When threefold-coordinated C with one dangling bond and three C neighbours, near the SiO2/diamond(111) interface (0.9 Å into the diamond from interface 1) is calculated with DFT-HSE06 (remark: one site in one model; this method failed its lab check on Si and SiC), the vertical level above valence band of diamond (charge +1 to 0) is 0.47 eV, the relaxation energy after the vertical transition from charge +1 to 0 is 0.46 eV and the configuration-coordinate difference ΔQ between the +1 and 0 charge states is 0.6 amu^½ Å.